Formula	Space group	Case	Theory	Largest long-lived d-shell local moment in the paramagnetic state [μB]	Maximum short-time (τ = 0) d-shell moment [μB]	Quasiparticle mass renormalization
Co2Ni2Cu3	Imm2	at 16 gigapascals	PBEsol+DMFT	1.039	1.623	2.464
CrNi3S4	P-43m	-	PBEsol+DMFT	0.220	1.930	1.529